First-principles data

| Compound | Space group | Method | E_mix (ref. Ba2Zn4AlSn3 and Sr2Zn4AlSn3, both P-4m2) [meV per atom] |
|---|---|---|---|
| BaSrZn4AlSn3 | I212121 | HSE06 | 2.702 |